Simulation summary

With HSE06, we obtain for the neutral point defect Mg_In in intermetallic Mg4Pd3In (P4/mmm, tetragonal) (vs. pure elements, 32 atoms/cell) (remark: doubtful: it includes the strain energy of another functional's geometry) a formation energy of 0.23 eV.
Calculations on the neutral point defect V_Mg (site 2 of 2) in Mg2N4SiSn (P2_1, monoclinic) (vs. pure elements, 32 atoms/cell) with r2SCAN yield a formation energy of 6.76 eV.
Calculations on the neutral point defect V_Hf (8-fold site) in intermetallic Hf5Pt3 (P6_3/mcm, hexagonal) (32-atom cell, Pt-rich growth conditions) with SevenNet-0 (machine-learned potential) yield a formation energy of -0.93 eV.
With HSE06, we obtain for the neutral point defect As_i in As3GaIn4Sb2 (Cm, monoclinic) (vs. pure elements, 30 atoms/cell) (remark: doubtful: it includes the strain energy of another functional's geometry) a formation energy of 2.71 eV.
With vdW-DF-cx, we obtain for the neutral point defect Ca_Au in intermetallic CaAuCu4 (F-43m, cubic) (vs. pure elements, 24 atoms/cell) (remark: doubtful: it includes the strain energy of another functional's geometry) a formation energy of 0.68 eV.
With PBEsol, we obtain for the neutral point defect F_i in francium ruthenium fluoride (FrRuF6) (R-3m, rhombohedral) (vs. pure elements, 24 atoms/cell) a formation energy of 1.07 eV.
Calculations on the neutral point defect Zn_Sc (4-fold site) in scandium zinc oxide (Sc2ZnO4) (R3m, rhombohedral) (vs. pure elements, 28 atoms/cell) with r²SCAN+D3(BJ) yield a formation energy of 7.00 eV.
Calculations on the neutral point defect V_Se (next to 2 Hf and 1 Zr) in HfSe3TeZr (C2/m, monoclinic) (vs. pure elements, 36 atoms/cell) with r²SCAN+D3(BJ) yield a formation energy of 3.41 eV.